Simulation summary

1. sodium peroxide (Na2O2) (space group Pa-3): HSE06 hybrid DFT calculated Eg 4.72 eV
2. In2Se2S (space group R3m): r2SCAN+rVV10 calculated Eg 1.21 eV
3. tetragonal Mn2PtSn (space group I-4m2): r2SCAN meta-GGA calculated Eg 0.00 eV
4. VMnNa2O4 (space group Pc): DFT (PBE) calculated Eg 0.00 eV
5. KScSe2 (space group R-3m): DFT (PBE) calculated Eg 1.40 eV
6. TiLa2CaO6 (space group P2_1/c): HSE06 hybrid DFT calculated Eg 4.98 eV
7. Li6KAsSe2 (space group P4/nmm): HSE06 hybrid DFT calculated Eg 2.38 eV
8. distrontium rhodate (Sr2RhO4) (space group Cmce): r2SCAN meta-GGA calculated Eg 0.00 eV
9. stannite-type SnHgCu2Se4: HSE06 hybrid DFT calculated Eg 0.35 eV; vs lab value: band gap = 0.17 eV (tetragonal)
10. CaTaO2N (space group P-1): HSE06 hybrid DFT calculated Eg 4.62 eV; vs lab value: CaTaO2N (Pnma): optical gap = 2.4 eV (powder, diffuse reflectance onset)
11. Cu2MgCaAs2 (space group P4/nmm): HSE06 with spin-orbit coupling calculated Eg 0.32 eV
12. Ga2(BO3)F3 (space group P31c): HSE06 hybrid DFT calculated Eg 6.38 eV
13. Eu2HfO4 (space group P21/c): r2SCAN meta-GGA calculated Eg 0.44 eV
14. Mg5Pb2Se7 (space group R-3m): HSE06 hybrid DFT calculated Eg 0.99 eV
15. CaSrCs2H6 (space group Fm-3m): HSE06 hybrid DFT calculated Eg 4.08 eV
16. β-tetraphosphorus pentasulfide: r2SCAN+D4 calculated Eg 2.53 eV